According to r²SCAN+rVV10, the etch step (*N)SiF3 + HF(g) + H2O(g) → *NH + H2O(g) + SiF4(g) (HF breaking the last Si-N back bond, with H2O as the proton's relay; once the site has reacted with 2 HF) on (0001) face of beta-Si3N4 carrying 6.0 OH and 6.0 NH groups per square nanometer (periodic slab with a lateral area of 1.50 nm²) (remark: the adsorbed state has already changed a bond; the reference surface relaxed to a lower form; the surface is metastable, as it has a lower form) has a ΔZPE‡ (relative to the adsorbed state) of -0.14 eV and a ΔE_ZPE (coadsorption of both molecules, before reaction) of 0.18 eV.